{"compound": "Y2Fe4Si3Ge", "space_group": "Amm2", "system": "-1.2% biaxial strain in the (001) plane", "method": "PET-OMat-S (machine-learned potential)", "remark": "without LO-TO splitting", "highest Γ-point phonon frequency [cm⁻¹]": 418}
{"compound": "tetragonal ordered CdS0.8Te0.2", "space_group": "I-4m2", "method": "PBEsol", "remark": "without LO-TO splitting", "highest Γ-point phonon frequency [cm⁻¹]": 274}
{"compound": "tetragonal AuGaMg2Se4", "space_group": "I-42m", "system": "at 6 GPa", "method": "PET-OMat-S+D3(BJ) (machine-learned potential)", "remark": "without LO-TO splitting", "highest Γ-point phonon frequency [cm⁻¹]": 344}
{"compound": "L12 GeNi3", "space_group": "Pm-3m", "method": "HSE06", "remark": "without LO-TO splitting", "highest Γ-point phonon frequency [cm⁻¹]": 298}